GGA-PBEsol predicts that Hg3Zn3SeS3Te2 (space group Cm) has an enthalpy of mixing ΔH_mix from the Cm end members Hg3Zn3Se4Te2 and Hg3Zn3S4Te2 of -0.062 meV atom⁻¹.